Simulation summary

## ordered SnSe0.5S0.5 in P2_1/m, No. 11
r2SCAN+rVV10 results
Pugh's ductility index (B/G): 1.55
speed of longitudinal sound waves: 3.25 km s⁻¹
sound velocity vT (shear mode): 1.92 km s⁻¹
Debye sound velocity vD: 2.12 km s⁻¹
ΘD: 214 K
theoretical minimum κL: 0.45 W/mK

## NaHg2I5 in P1
r2SCAN+rVV10 results
average volume of sodium atoms by Bader partitioning: 10.3 Å3
average volume of mercury atoms by Bader partitioning: 28.4 Å3
average volume of iodine atoms by Bader partitioning: 49.8 Å3

## BaEuI2F2 in P4mm, No. 99
r2SCAN+rVV10 results
total magnetic moment per atom: 1.17 Bohr magnetons per atom

## Sr2CuAg4Al5 in Amm2, No. 38
r²SCAN results
Cu–Al nearest-neighbor distance: 2.57 Å
Ag–Al nearest-neighbor distance: 2.60 Å
Sr–Cu nearest-neighbor distance: 3.27 Å
Sr–Ag nearest-neighbor distance: 3.34 Å

## CuMnTeS in R3m, No. 160
r²SCAN results
total magnetic moment per atom: 0.00 Bohr magnetons per atom

## V4C3S in P63/mmc
r²SCAN results
atomic volume: 10.0 Å^3/atom

## Sc4HfRh5 in P4/mmm, No. 123
r²SCAN results
interband imaginary permittivity ε″ at 0.5 eV: 59
interband imaginary permittivity ε″ at 0.75 eV: 36
interband imaginary permittivity ε″ at 1 eV: 27
interband imaginary permittivity ε″ at 1.25 eV: 21
interband imaginary permittivity ε″ at 1.5 eV: 16
interband imaginary permittivity ε″ at 2 eV: 10

## MnPt4CuGa2 in P4/mmm
r²SCAN results
Mn–Pt nearest-neighbor distance: 2.66 Å
Pt–Cu nearest-neighbor distance: 2.66 Å
Pt–Ga nearest-neighbor distance: 2.66 Å

## GdPSeS3 in P2_1/m, No. 11
r2SCAN+rVV10 results
elastic constant C46: 3.7 GPa

## Ra2EuSbO6 in Fm-3m, No. 225
r²SCAN results
me*: 4.70 m0

## Gd3CuO6 in P-1, No. 2
r²SCAN results
bulk modulus B0: 138 GPa

## YAl8 in Pnma, No. 62
r²SCAN results
occupation n_4d per Y atom: 2.4
band center ε_4d − EF of occupied Y states: -2.25 eV
occupation n_3p per Al atom: 2.1
band center ε_3p − EF of occupied Al states: -3.93 eV

## KBeScTe3 in Cmcm, No. 63
r2SCAN+rVV10 results
occupation n_3p per K atom: 6.0
band center ε_3p − E_VBM of occupied K states: -14.31 eV
occupation n_3d per Sc atom: 1.7
band center ε_3d − E_VBM of occupied Sc states: -2.40 eV
occupation n_5s per Te atom: 1.7
band center ε_5s − E_VBM of occupied Te states: -10.86 eV

## Zn4Ga2Al3 in P3m1, No. 156
r²SCAN results
occupation n_3d per Zn atom: 10
band center ε_3d − EF of occupied Zn states: -7.86 eV
occupation n_4s per Ga atom: 1.3
band center ε_4s − EF of occupied Ga states: -5.57 eV
occupation n_4p per Ga atom: 2.1
band center ε_4p − EF of occupied Ga states: -4.49 eV

## CaLa3In4 in P4/mmm, No. 123
r²SCAN results
interband imaginary permittivity ε″ at 3 eV: 10
interband imaginary permittivity ε″ at 5 eV: 5.0

## ScRuIrIn in Pmmm
r²SCAN results
EFG tensor eigenvalue Vzz for Sc: 0.43 ×10²¹ V/m²
(Vxx − Vyy)/Vzz at the Sc site: 0.44
modulus of the scandium nuclear quadrupole coupling e²Qq/h: 2.27 MHz
highest zero-field quadrupole resonance frequency of the Sc nuclei: 0.477 MHz
EFG tensor eigenvalue Vzz for Ru: 3.68 ×10²¹ V/m²
(Vxx − Vyy)/Vzz at the Ru site: 0.48